Relaxed structures from a DFT study of the reaction SiH2Br2(g) → SiH2Br* + Br* (dissociative adsorption; SiH2Br goes to the Ge rest atom and Br to the Ge adatom) at an adatom and the nearest rest atom (bare Ge and bare Ge) on clean Ge(111)-2×2 with adatoms

They can include metastable forms and reference structures, such as a clean host or a free molecule. Learned potentials proposed many of the starting structures, and made any amorphous part.

A slab (Br2Ge99H14Si), relaxed in r2SCAN+rVV10 with the first 36 atoms held:
116
Lattice="13.8573 0 0 6.9286 12.0007 0 0 0 30" pbc="T T F"
H 0 0 6
H 6.929 0 6
H 3.464 2 6
H 10.393 2 6
H 6.929 4 6
H 13.857 4 6
H 3.464 6 6
H 10.393 6 6
H 6.929 8.001 6
H 13.857 8.001 6
H 10.393 10.001 6
H 17.322 10.001 6
Ge 0 0 7.54
Ge 6.929 0 7.54
Ge 3.464 2 7.54
Ge 10.393 2 7.54
Ge 6.929 4 7.54
Ge 13.857 4 7.54
Ge 3.464 6 7.54
Ge 10.393 6 7.54
Ge 6.929 8.001 7.54
Ge 13.857 8.001 7.54
Ge 10.393 10.001 7.54
Ge 17.322 10.001 7.54
Ge 2.309 0 8.357
Ge 9.238 0 8.357
Ge 5.774 2 8.357
Ge 12.703 2 8.357
Ge 2.309 4 8.357
Ge 9.238 4 8.357
Ge 5.774 6 8.357
Ge 12.703 6 8.357
Ge 9.238 8.001 8.357
Ge 16.167 8.001 8.357
Ge 5.774 10.001 8.357
Ge 12.703 10.001 8.357
Ge 2.304 0.008 10.807
Ge 5.774 2 10.76
Ge 12.712 2.001 10.808
Ge 2.305 3.992 10.808
Ge 9.234 4.009 10.807
Ge 5.783 6 10.807
Ge 12.703 6.001 10.76
Ge 9.234 7.993 10.808
Ge 16.162 8.008 10.807
Ge 5.774 10 10.76
Ge 12.711 10.001 10.808
Ge 16.162 11.993 10.808
Ge 4.63 0.019 11.595
Ge 8.061 2 11.595
Ge 4.631 3.98 11.596
Ge 11.56 4.02 11.596
Ge 14.99 5.999 11.596
Ge 4.632 8.019 11.596
Ge 11.559 7.98 11.596
Ge 8.061 10 11.596
Ge 18.489 11.981 11.595
Ge 1.155 1.999 11.67
Ge 8.084 6 11.67
Ge 15.013 9.999 11.67
Ge 4.658 0.075 14.045
Ge 7.999 2.004 14.045
Ge 4.662 3.926 14.047
Ge 11.59 4.075 14.046
Ge 14.926 6 14.047
Ge 11.59 7.926 14.047
Ge 4.662 8.074 14.046
Ge 7.997 10.001 14.047
Ge 18.52 11.927 14.046
Ge 1.155 2.001 14.145
Ge 8.083 6.001 14.146
Ge 15.012 9.999 14.144
Ge 10.394 1.999 14.474
Ge 3.464 5.999 14.476
Ge 10.392 9.998 14.476
Ge 0.005 0.007 15.003
Ge 3.457 2 15.004
Ge 6.932 4.007 15.005
Ge 13.861 3.993 15.003
Ge 10.385 6 15.003
Ge 6.933 7.993 15.004
Ge 13.86 8.005 15.002
Ge 17.317 10 14.999
Ge 13.86 11.995 14.992
Ge 10.389 2.029 16.865
Ge 17.32 6.007 16.867
Ge 10.379 10.019 16.867
Ge 6.842 0.153 17.489
Ge 3.631 2.01 17.508
Ge 6.838 3.861 17.508
Ge 13.771 4.151 17.506
Ge 10.562 6.009 17.505
Ge 13.766 7.857 17.502
Ge 6.842 8.152 17.507
Ge 17.491 10.01 17.498
Ge 20.695 11.859 17.505
Ge 9.292 0.102 18.006
Ge 12.594 2.003 18.028
Ge 9.285 3.921 18.037
Ge 16.218 4.099 18.032
Ge 5.664 6.006 18.033
Ge 16.216 7.917 18.018
Ge 9.291 8.097 18.028
Ge 12.592 10.006 18.013
Ge 9.285 11.921 18.036
Ge 5.775 1.998 18.76
Ge 12.702 6.003 18.767
Ge 19.627 10.004 18.767
Ge 10.387 1.993 19.46
Ge 17.313 6.016 19.462
Ge 10.4 10.005 19.461
H 15.085 9.968 19.676
Si 14.846 10.258 21.101
H 14.047 11.482 21.307
Br 13.765 8.528 21.946
Br 16.821 10.505 22.056

A slab (Br2Ge99H14Si), relaxed in r2SCAN+rVV10 with the first 36 atoms held:
116
Lattice="13.8573 0 0 6.9286 12.0007 0 0 0 30" pbc="T T F"
H 0 0 6
H 6.929 0 6
H 3.464 2 6
H 10.393 2 6
H 6.929 4 6
H 13.857 4 6
H 3.464 6 6
H 10.393 6 6
H 6.929 8.001 6
H 13.857 8.001 6
H 10.393 10.001 6
H 17.322 10.001 6
Ge 0 0 7.54
Ge 6.929 0 7.54
Ge 3.464 2 7.54
Ge 10.393 2 7.54
Ge 6.929 4 7.54
Ge 13.857 4 7.54
Ge 3.464 6 7.54
Ge 10.393 6 7.54
Ge 6.929 8.001 7.54
Ge 13.857 8.001 7.54
Ge 10.393 10.001 7.54
Ge 17.322 10.001 7.54
Ge 2.309 0 8.357
Ge 9.238 0 8.357
Ge 5.774 2 8.357
Ge 12.703 2 8.357
Ge 2.309 4 8.357
Ge 9.238 4 8.357
Ge 5.774 6 8.357
Ge 12.703 6 8.357
Ge 9.238 8.001 8.357
Ge 16.167 8.001 8.357
Ge 5.774 10.001 8.357
Ge 12.703 10.001 8.357
Ge 2.305 0.008 10.808
Ge 5.774 2 10.759
Ge 12.711 2.001 10.808
Ge 2.305 3.994 10.807
Ge 9.235 4.009 10.807
Ge 5.783 6.002 10.808
Ge 12.703 6.001 10.76
Ge 9.235 7.994 10.807
Ge 16.163 8.009 10.807
Ge 5.775 10.001 10.76
Ge 12.711 10.001 10.808
Ge 16.163 11.993 10.807
Ge 4.631 0.019 11.596
Ge 8.062 1.999 11.594
Ge 4.63 3.98 11.594
Ge 11.561 4.02 11.597
Ge 14.99 6 11.597
Ge 4.631 8.021 11.597
Ge 11.56 7.98 11.597
Ge 8.062 10 11.597
Ge 18.489 11.98 11.596
Ge 1.155 2 11.669
Ge 8.085 6.001 11.668
Ge 15.013 10 11.669
Ge 4.66 0.073 14.047
Ge 7.998 2 14.042
Ge 4.659 3.927 14.042
Ge 11.589 4.073 14.049
Ge 14.926 6.002 14.047
Ge 11.59 7.926 14.048
Ge 18.517 8.075 14.048
Ge 7.997 10.002 14.047
Ge 18.519 11.927 14.046
Ge 15.011 2.002 14.145
Ge 8.085 6.003 14.142
Ge 15.013 10.002 14.145
Ge 10.393 1.997 14.478
Ge 3.464 5.999 14.479
Ge 10.392 9.998 14.478
Ge 0.004 0.008 15.003
Ge 3.457 2 14.999
Ge 6.932 4.007 14.989
Ge 13.861 3.995 15.005
Ge 10.386 5.999 15.004
Ge 6.932 7.994 15.003
Ge 13.862 8.007 15.003
Ge 17.315 10.001 15.004
Ge 13.861 11.995 14.999
Ge 10.398 2.024 16.868
Ge 17.314 6.025 16.868
Ge 10.392 10.021 16.87
Ge 6.848 0.152 17.499
Ge 3.63 2.014 17.499
Ge 6.839 3.86 17.482
Ge 13.778 4.154 17.509
Ge 10.559 6.011 17.507
Ge 13.769 7.864 17.506
Ge 6.844 8.151 17.504
Ge 17.489 10.016 17.507
Ge 20.698 11.863 17.506
Ge 9.292 0.106 18.028
Ge 12.599 2.009 18.027
Ge 9.284 3.92 18.03
Ge 2.368 4.102 18.031
Ge 5.668 6.002 18.024
Ge 16.217 7.924 18.031
Ge 9.292 8.102 18.026
Ge 12.599 10.009 18.028
Ge 9.288 11.924 18.032
Ge 5.774 2.005 18.745
Ge 12.701 6.007 18.763
Ge 19.632 10.004 18.762
Ge 10.377 2.007 19.464
Ge 3.475 5.996 19.465
Ge 10.394 10.011 19.462
H 7.167 4.433 20.471
Si 6.948 4.054 21.88
Br 7.926 2.11 22.265
Br 4.776 3.922 22.262
H 7.514 5.039 22.82

A slab (Br2Ge99H14Si), relaxed in r2SCAN+rVV10 with the first 36 atoms held:
116
Lattice="13.8573 0 0 6.9286 12.0007 0 0 0 30" pbc="T T F"
H 0 0 6
H 6.929 0 6
H 3.464 2 6
H 10.393 2 6
H 6.929 4 6
H 13.857 4 6
H 3.464 6 6
H 10.393 6 6
H 6.929 8.001 6
H 13.857 8.001 6
H 10.393 10.001 6
H 17.322 10.001 6
Ge 0 0 7.54
Ge 6.929 0 7.54
Ge 3.464 2 7.54
Ge 10.393 2 7.54
Ge 6.929 4 7.54
Ge 13.857 4 7.54
Ge 3.464 6 7.54
Ge 10.393 6 7.54
Ge 6.929 8.001 7.54
Ge 13.857 8.001 7.54
Ge 10.393 10.001 7.54
Ge 17.322 10.001 7.54
Ge 2.309 0 8.357
Ge 9.238 0 8.357
Ge 5.774 2 8.357
Ge 12.703 2 8.357
Ge 2.309 4 8.357
Ge 9.238 4 8.357
Ge 5.774 6 8.357
Ge 12.703 6 8.357
Ge 9.238 8.001 8.357
Ge 16.167 8.001 8.357
Ge 5.774 10.001 8.357
Ge 12.703 10.001 8.357
Ge 2.306 0.009 10.807
Ge 5.775 2 10.76
Ge 12.712 2 10.807
Ge 2.306 3.993 10.807
Ge 9.235 4.009 10.808
Ge 5.784 6.002 10.807
Ge 12.704 6 10.76
Ge 9.236 7.995 10.807
Ge 16.163 8.009 10.808
Ge 5.775 10.001 10.76
Ge 12.713 10.001 10.807
Ge 16.164 11.993 10.808
Ge 4.633 0.019 11.596
Ge 8.063 1.999 11.596
Ge 4.632 3.98 11.593
Ge 11.561 4.019 11.597
Ge 14.991 6 11.597
Ge 4.632 8.02 11.596
Ge 11.562 7.98 11.595
Ge 8.062 10.001 11.596
Ge 18.49 11.98 11.597
Ge 1.156 2 11.669
Ge 8.086 6.002 11.667
Ge 15.014 10.001 11.671
Ge 4.662 0.073 14.046
Ge 8 2 14.047
Ge 4.663 3.926 14.043
Ge 11.591 4.074 14.048
Ge 14.928 6.002 14.048
Ge 11.594 7.926 14.045
Ge 4.662 8.076 14.047
Ge 8 10.003 14.047
Ge 18.522 11.927 14.049
Ge 1.156 2.002 14.143
Ge 8.086 6.006 14.14
Ge 15.013 10.003 14.146
Ge 10.396 1.998 14.478
Ge 3.467 5.999 14.474
Ge 10.395 9.997 14.474
Ge 0.007 0.008 15.005
Ge 3.459 2 14.997
Ge 6.936 4.011 14.991
Ge 13.863 3.994 15.003
Ge 10.388 6.001 15.001
Ge 6.933 7.996 15.001
Ge 13.863 8.008 15.004
Ge 17.315 10.001 15.005
Ge 13.861 11.995 15.004
Ge 10.387 2.013 16.871
Ge 17.31 6.02 16.866
Ge 10.386 10.01 16.863
Ge 6.842 0.147 17.507
Ge 3.627 2.01 17.495
Ge 6.842 3.87 17.488
Ge 13.771 4.151 17.506
Ge 10.561 6.01 17.503
Ge 13.767 7.863 17.506
Ge 6.844 8.152 17.503
Ge 17.49 10.01 17.507
Ge 20.7 11.863 17.508
Ge 9.288 0.096 18.031
Ge 12.594 2.005 18.033
Ge 9.286 3.92 18.027
Ge 16.218 4.098 18.022
Ge 5.664 6.008 18.022
Ge 16.215 7.919 18.035
Ge 9.29 8.097 18.028
Ge 12.589 10.005 18.033
Ge 9.293 11.917 18.024
Ge 5.773 2.016 18.735
Ge 12.702 6.005 18.762
Ge 5.776 10.004 18.763
Ge 10.386 2.006 19.462
Ge 3.463 5.996 19.458
Ge 10.392 10.011 19.461
Br 2.546 1.925 21.389
H 5.35 2.933 21.916
Br 12.446 11.909 22.029
Si 4.505 1.835 22.412
H 4.249 1.919 23.862
